Simulation summary

hydroxylated monoclinic ZrO2(-111), with 4.5 bridging OH per nm², Zr atom (in C9H17N2Zr; bonded to 2 N and 5 C, and to 2 O of the surface) of the adsorbed product of the step O-H* + ZrCp(NMe2)3 → O-Zr(C5H5)(NMe2)2* + HNMe2, coverage 0.75 per nm² by r2SCAN on r2SCAN+rVV10 geometries (remark: the product may have lower forms) -> net Bader charge of the zirconium atom in the ground state 2.36 e, Bader charge of Zr with the core hole (hole charge included) 2.26 e, core-hole-induced increase in the adsorbate's Bader electron count (overestimates CT) 0.39